C$_{8}$H$_{12}$BrN$_{3}$O$_{3}$S (P2$_{1}$, monoclinic) | HSE06 hybrid DFT | calculated minimum direct energy gap 3.93 eV | calculated E$_{g}$^SOC 3.88 eV